Computed values

Calculations on LaCoGe<sub>2</sub> [R-3m] (element: Co) with r2SCAN, with a core hole yield a mean E<sub>B</sub>(Co 2p3/2) with the core hole included of 777.71 eV and a range of Co 2p3/2 core-level binding energies across sites of 0.00 eV.